DFT results

Li in an interstitial position adjacent to substitutional C on the Si site in α-quartz O2Si (charge 0, spin 1/2, about C1 symmetry, nucleus: O with 1 C at 1.32 Å and 1 Si at 1.61 Å, 1.32 Å from the atom with the most spin) was studied in HSE06, where its ¹⁷O A-tensor eigenvalue of smallest magnitude equals -36.0 MHz, its ¹⁷O HFC principal value A_ii (second largest in magnitude) equals -36.9 MHz, its oxygen-17 hyperfine interaction tensor eigenvalue farthest from zero equals -85.9 MHz and its A_iso^core(¹⁷O) equals 11.2 MHz.

Substitutional Pd on the Al site in α-Al2O3 (charge -2, spin 1/2, about C1 symmetry, nucleus: O with 3 Al at 1.77 to 1.88 Å and 1 Pd at 2.43 Å, 2.43 Å from the atom with the most spin) was studied in HSE06, where its ¹⁷O A-tensor eigenvalue of smallest magnitude equals -1.26 MHz, its ¹⁷O HFC principal value A_ii (second largest in magnitude) equals -1.40 MHz, its oxygen-17 hyperfine interaction tensor eigenvalue farthest from zero equals -7.04 MHz and its A_iso^core(¹⁷O) equals 1.08 MHz.

Within HSE06, a native O interstitial adjacent to substitutional Nb on the Zr site in monoclinic O2Zr [P2_1/c] (charge 0, spin 1/2, about C1 symmetry, nucleus: O with 1 O at 2.03 Å and 3 Zr at 2.10 to 2.21 Å, 2.03 Å from the atom with the most spin) (remark: this charge is never the stable one) is found to have a ¹⁷O A-tensor eigenvalue of smallest magnitude of 14.8 MHz, a ¹⁷O HFC principal value A_ii (second largest in magnitude) of 15.6 MHz, an oxygen-17 hyperfine interaction tensor eigenvalue farthest from zero of -187 MHz and an A_iso^core(¹⁷O) of 58.8 MHz.

Within HSE06, substitutional Sc on the Hf site adjacent to substitutional N on the O site in monoclinic HfO2 (charge +1, spin 1/2, on the O site with 3 Hf at a mean 2.08 Å, about C1 symmetry, nucleus: O with 1 N at 1.39 Å, 2 Hf at 2.25 to 2.26 Å and 1 Sc at 2.26 Å, 1.39 Å from the atom with the most spin) is found to have a ¹⁷O A-tensor eigenvalue of smallest magnitude of 7.02 MHz, a ¹⁷O HFC principal value A_ii (second largest in magnitude) of 10.6 MHz, an oxygen-17 hyperfine interaction tensor eigenvalue farthest from zero of -53.8 MHz and an A_iso^core(¹⁷O) of 15.0 MHz.

Substitutional N on the O site adjacent to substitutional F on the O site in rutile GeO2 [P4_2/mnm] (charge +1, spin 1/2, about C2v symmetry, nucleus: O with 3 Ge at 1.88 to 1.92 Å, 2.7 Å from the atom with the most spin, mean of 4 alike) was studied in HSE06, where its ¹⁷O A-tensor eigenvalue of smallest magnitude equals 0.73 MHz, its ¹⁷O HFC principal value A_ii (second largest in magnitude) equals 1.06 MHz, its oxygen-17 hyperfine interaction tensor eigenvalue farthest from zero equals -6.15 MHz and its A_iso^core(¹⁷O) equals 1.50 MHz.

Substitutional Sc on the Mg site adjacent to substitutional F on the O site in periclase (MgO) (charge +1, spin 1/2, about C2v symmetry, nucleus: O with 6 Mg at 2.08 to 2.15 Å, 3.63 Å from the atom with the most spin, mean of 4 alike) was studied in HSE06, where its ¹⁷O A-tensor eigenvalue of smallest magnitude equals -0.77 MHz, its ¹⁷O HFC principal value A_ii (second largest in magnitude) equals -0.80 MHz, its oxygen-17 hyperfine interaction tensor eigenvalue farthest from zero equals -1.76 MHz and its A_iso^core(¹⁷O) equals 0.06 MHz.

Within HSE06, substitutional Sc on the Hf site adjacent to substitutional F on the O site in ordered Hf0.5Zr0.5O2 [Pc] (polar orthorhombic phase, Hf and Zr in alternate (001) planes, charge +1, spin 1/2, on the O site with 2 Hf and 1 Zr at a mean 2.11 Å, about C1 symmetry, nucleus: O with 1 Hf at 2.02 Å, 1 Zr at 2.13 Å and 1 Sc at 2.14 Å, 2.78 Å from the atom with the most spin) (remark: a lower, rearranged state exists) is found to have a ¹⁷O A-tensor eigenvalue of smallest magnitude of -0.24 MHz, a ¹⁷O HFC principal value A_ii (second largest in magnitude) of -0.32 MHz, an oxygen-17 hyperfine interaction tensor eigenvalue farthest from zero of -12.4 MHz and an A_iso^core(¹⁷O) of 3.17 MHz.

Sn on Ga's site next to interstitial O in β-Ga2O3 [C2/m] (charge 0, spin 1/2, on the Ga site with 6 O at a mean 2.00 Å, about C1 symmetry, nucleus: O with 2 Ga at 2.01 to 2.22 Å, 2 O at 2.11 to 2.15 Å and 1 Sn at 2.20 Å, part of the defect and with the most spin) was studied in HSE06 (remark: this charge is never the stable one), where its ¹⁷O A-tensor eigenvalue of smallest magnitude equals 74.3 MHz, its ¹⁷O HFC principal value A_ii (second largest in magnitude) equals 75.4 MHz, its oxygen-17 hyperfine interaction tensor eigenvalue farthest from zero equals -255 MHz and its A_iso^core(¹⁷O) equals 96.5 MHz.